Q: What does HSE06 on r2SCAN geometries give for an In atom (bonded to 5 O; 2.71 Å from the defect) at an O vacancy holding two H (charge +2; as one H on metal and a hydroxyl; the missing O was bonded to 2 In, 1 Ga and 1 Zn; nearest metals Ga at 1.7 Å, Zn at 2.2 Å, In at 2.3 Å, In at 2.3 Å and In at 3.7 Å) in amorphous InGaZnO4 (cooled at 270 K/ps) (remark: such values missed their lab check, which had only other elements; a learned potential made the glass)?
A: The quadrupole coupling C_Q of ¹¹⁵In is -361 MHz.